At the vdW-DF2 level, SiH(NMe2)3 adsorbed on bare TiN(100) (non-dissociative adsorption, θ = 0.86 nm⁻²) shows a shortest bond from adsorbate H to surface Ti of 1.90 angstrom.
At the r²SCAN+rVV10 level, SiMe4 adsorbed on bare anatase TiO2(101) (non-dissociative adsorption, θ = 0.86 nm⁻²) shows a shortest bond from adsorbate H to surface Ti of 2.57 angstrom.
According to optB88-vdW, SiH$_{3}$ adsorbed on bare TiSi$_{2}$(001), Strukturbericht type C54 (non-dissociative adsorption, θ = 0.64 nm⁻²) (remark: the thin slab distorts; the surface is metastable, as it has a lower form) has a shortest bond from adsorbate H to surface Ti of 1.87 angstrom.